| Compound | Space group | Case | Functional | Remark | Result |
|---|---|---|---|---|---|
| Au3Cd | Pm-3m | - | PBEsol + Boltzmann transport with electron-phonon scattering | the same calculation in r2SCAN missed its lab check on Hall coefficients for a constant mean free path | ordinary Hall coefficient R<sub>0</sub> in the weak-field limit at 295 K (negative for electron-like carriers) -0.567 ×10⁻¹⁰ m³/C; 295 K carrier Hall mobility (phonon scattering only) 10 cm2/V·s |
| ScCu4In | F-43m | r2SCAN structure | r2SCAN + Boltzmann transport with a constant relaxation time | this method missed its lab check on Hall coefficients for a constant mean free path; the mean Hall coefficient's sign depends on the scattering that is assumed | ordinary Hall coefficient R<sub>0</sub> in the weak-field limit at 295 K (negative for electron-like carriers) -133 ×10⁻¹⁰ m³/C |